First-principles data

* fluorinated (-111)-oriented surface of monoclinic-phase HfO$_2$ with fluorine at 18.3 atoms per square nanometre, one impact of a neutral 25 eV Ar atom, incident at 30° from the normal, on a line that passes 1.72 Å from F 1.0 Å above the top and 1.09 Å from Hf 0.5 Å below the top, slab at 0 K, depths below the host's highest atom, negative above it: r2SCAN molecular dynamics (remark: one trajectory, not a mean) kinetic energy of the projectile (at 34.3 fs) 13.59 eV, kinetic energy of the projectile (at 40.3 fs) 11.27 eV, kinetic energy of the projectile (at 63.5 fs) 4.57 eV, kinetic energy of the projectile (at 95.8 fs) 2.94 eV, kinetic energy of the projectile (at 149.5 fs) 2.78 eV, kinetic energy of the projectile (at 185.5 fs) 2.79 eV
* amorphous InGaZnO_x (In/Ga/Zn molar ratio 1/4/1), O atom (neighbours Zn at 1.89 Å (which has 4 O), In at 2.01 Å (5 O), In at 2.12 Å (6 O)), defect-free, quenched sample 5: r2SCAN ΔSCF (remark: not checked against measurements; a learned potential made the glass) core-level O 1s binding-energy shift (relative to its element's mean in the defect-free film) -0.51 eV
* AlN [No. 216], cleavage fracture on (100) planes, cut between atomic planes 1.09 Å apart, with N outermost on one side and Al on the other: r²SCAN (remark: may depend on the slab's thickness) largest atomic magnetic moment (rigidly separated, far apart) 0.97 μB
* MgZn7Se8 [F-43m], Be on Mg's site, an ordered alloy, with the pure elements as reservoirs: r2SCAN with HSE06 band edges (remark: not checked against measurements) formation energy with Fermi level in mid gap 1.05 eV, most stable charge with Fermi level in mid gap 0.00 e
* GaN, Al$_{\mathrm{Ga}}$-N$_{\mathrm{i}}$ pair, charge +1, Cs symmetry, local vibrational mode: the highest of 6, mainly a stretch of N-N: PBEsol at r2SCAN's lattice harmonic wavenumber 1488 cm-1
* step in which adsorbed MoO$_2$I$_2$ and adsorbed Al react to give adsorbed MoO$_2$I and adsorbed AlI on Mo(111): rev-vdW-DF2 (remark: this method puts whole depositions too far uphill; a bond is so stretched that an adsorbate may be little more than its pieces; a pose with a barely broken bond is lower) reaction energy (each species adsorbed separately) 0.55 eV
* hydroxyl-covered wurtzite-type ZnO(0001) bearing 5.6 bridge-bonded OH groups per square nanometer, surface Zn atom (bonded to 3 O, and to O of the adsorbate; 1.4 Å below the adsorbate-free surface's top heavy atom) beside the adsorbed product of the step O-SnMe(NMe2)2* + H2O → O-SnMe(NMe2)(OH)* + HNMe2 (earlier: SnMe(NMe2)3 binds at O-H and loses NMe2 as HNMe2), coverage 0.92 per nm²: HSE06 ΔSCF on r2SCAN+rVV10 geometries (remark: its lab check passed, but had no case like this; the slab has an unscreened polarization field; the slab's own field lowers the top's lines by roughly 0.2 eV against the substrate's; its calibration, in a metal, may not carry over; the product may have lower forms) core-level Zn 2p3/2 binding energy (from the vacuum level of the adsorbate-free surface, calibrated to one measured line) 1024.19 eV
* amorphous In-Ga-Zn oxide (In:Ga:Zn = 2:1:1), Zn atom (bonded to 4 O; 3.30 Å from the defect) at interstitial H (charge +1; as a hydroxyl; nearest metals Zn at 2.6 Å, In at 2.7 Å, In at 3.0 Å, In at 3.0 Å and In at 3.0 Å): r²SCAN (remark: such values missed their lab check; a learned potential made the glass; includes a lasting rearrangement of the glass) quadrupole coupling C_Q of ⁶⁷Zn 16.3 MHz, field-gradient asymmetry η 0.69
* elementary step chd* → cyclo[CH$_2$CHCHCHCHCH]* + H* on Ir(111) with coadsorbed CH$_2$CHCH$_2$ at 2.9 per nm², 1.03 nm² cell, chd: 1,3-cyclohexadiene: RPBE//rev-vdW-DF2 (remark: the layer rearranges into a higher form than its reference, and a lower one may exist) energy of the transition state less that on the clean surface, both relative to the gas 1.79 eV
* zircon-type HfSiO$_4$, Si$_{\mathrm{Hf}}$-V$_{\mathrm{Hf}}$ pair, in its lowest form at each charge: DD-r2SCAN (remark: not checked against measurements) lowest principal value of the elastic dipole (positive if it expands the crystal) (charge -2, Fermi level at the valence band top) 1.8 eV, middle principal value of the elastic dipole (positive if it expands the crystal) (charge -2, Fermi level at the valence band top) 12.3 eV, highest principal value of the elastic dipole (positive if it expands the crystal) (charge -2, Fermi level at the valence band top) 26.0 eV
* Ge on Si's site near the interface of SiO2 on Si0.75Ge0.25(110) strained to Si, 2.0 Å into the amorphous SiO2 from interface 1, at a site bonded to 4 O: r²SCAN (remark: one site in one model; shallow levels aren't counted) stable charge across the gap of Si0.75Ge0.25 0.00 e
* nitrided SiO$_2$/Si(110), N dangling bond (backed by two Si) with O in place of the N (charge 0; 0.1 Å into the amorphous SiO2 from the interface; nearest its centre are O at 0.0 Å, Si at 1.6 Å and Si at 1.6 Å) in a stack: PBEsol on HSE06 geometries (remark: atoms' shifts narrowly missed their lab check; one small model of the interface) initial-state Si 2p binding-energy shift caused by the defect (one atom 1.6 Å from the defect's centre, the lower in value of 2 sorts there) 0.24 eV, initial-state Si 2p binding-energy shift caused by the defect (one atom 1.6 Å from the defect's centre, the higher in value of 2 sorts there) 0.40 eV, initial-state O 1s binding-energy shift caused by the defect (one atom 2.5 Å from the defect's centre) 0.05 eV, initial-state O 1s binding-energy shift caused by the defect (one atom 2.6 Å from the defect's centre) 0.06 eV, initial-state N 1s binding-energy shift caused by the defect (one atom 2.9 Å from the defect's centre) 0.06 eV, initial-state O 1s binding-energy shift caused by the defect (one atom 3.1 Å from the defect's centre) -0.36 eV
* tetragonal HfO$_2$ (P42/nmc) in which lanthanum takes 6.25% of the metal sites by successively filling neighboring metal planes normal to the polar phase's c axis and is compensated by vacancies at 1.56% of the oxygen positions, stress-free, Hf30La2O63 cell: HSE06 (remark: not checked against measurements; the tetragonal cell is distorted, and is tetragonal only on average) shortest edge of the pseudocubic cell 5.111 Å, middle edge of the pseudocubic cell 5.118 Å, longest edge of the pseudocubic cell 5.177 Å
* Si(100)(2×1) with 0.5 ML OH and 0.5 ML H paired on each dimer, with OH confined to one side of the row, surface Si atom (bonded to O and 2 Si, and to Br of the adsorbate; 1.5 Å below the adsorbate-free surface's top heavy atom) beside reacted Br2 (split into 2 × Br (on Si)), coverage 0.85 per nm²: PBEsol ΔSCF on r2SCAN+rVV10 geometries (remark: its lab check passed, but had no case like this; the surface is metastable, as it has a lower form; other products may be lower) core-level Si 2p3/2 binding energy (from the vacuum level of the adsorbate-free surface, calibrated to one measured line) 105.26 eV, core-level Si 2p3/2 binding-energy shift (relative to the substrate's own line) 1.55 eV
* diamond(111), with one H on each top C atom, after adsorbing 6.8 HF per nm², 0.88 nm² cell: r2SCAN+rVV10 (remark: a rebuilt layer, which a real surface needn't reach; from a provisional projection) mean ICOHP of the intact back bonds to C before the modification (surface C bonded to 1 F of the added atoms) -10.78 eV, mean ICOHP of the intact back bonds to C after the modification (surface C bonded to 1 F of the added atoms) -10.52 eV
* Ru [No. 194], Mo randomly substituted for Ru, 6.2 per 100 lattice sites: r2SCAN on PBEsol geometries rough share of the projected density of states at the Fermi level (on Ru) 95 %, rough share of the projected density of states at the Fermi level (on Mo) 5 %